First-principles data

formula, space group, system, functional, remark, ΔE_sub [eV]
CaCoNiGe2, I-4m2, "Fe substituting for Co, 1 in 5", DFT (PBEsol), -, 0.3
strontium pyrotantalate (Sr2Ta2O7), Cmcm, "Y_Sr (12-fold site), 1-in-8 replacement", r2SCAN+rVV10+SOC, -, 0.8
BaNiGa2, Cmcm, "Cu substituting for Ni, 1 in 8", DFT (PBEsol), -, 0.3
ordered AlAs0.75Sb0.25, Cm, "Cd_Al (site 3 of 6), 1-in-24 replacement", DFT-LDA, doubtful: it includes the strain energy of another functional's geometry, 1.2
SbSeCl, -, "S_Cl in a sheet, 1-in-12 replacement", r2SCAN+D3(BJ), -, 1.6
TaCuGa2, P4/mmm, "Mo substituting for Ta, 1 in 8", HSE06 hybrid DFT, -, 0.7
BaZnAl3, I4mm, "Ge_Al (5-fold site), 1-in-15 replacement", r2SCAN meta-GGA, -, -0.5
beta-MoGe2, I4/mmm, "Ta substituting for Ge, 1 in 18", HSE06 hybrid DFT, -, 1.3
orthorhombic Ba2SiO4, Pnma, "Lu substituting for Ba (7-fold site), 1 in 8", r2SCAN meta-GGA, -, 2.1
wolframite-type indium vanadate, -, "Mn_V, 1-in-4 replacement", r2SCAN meta-GGA, -, 3.9
ZrTiGe, I4/mmm, "W_Ti, 1-in-10 replacement", MACE-MPA-0 (machine-learned potential), -, 0.5
HfRh6Si4, P-6m2, "Ir substituting for Rh (5-fold site), 1 in 18", r2SCAN+rVV10, -, 0.3
In3Te4, R-3m, "Cd substituting for In (site 1 of 2), 1 in 12", PET-OMAD-S (machine-learned potential), doubtful: it includes the strain energy of another functional's geometry, 0.1
BaCrS2, P4/nmm, "La_Ba, 1-in-8 replacement", PET-OMat-S (machine-learned potential), -, 0.2
Hf3Zr6N, Cmc2_1, "F_N, 1-in-4 replacement", TM, doubtful: it includes the strain energy of another functional's geometry, 0.0
Pd2BiTe3, P-3m1, "Mo substituting for Bi, 1 in 6", r2SCAN+rVV10, -, 3.2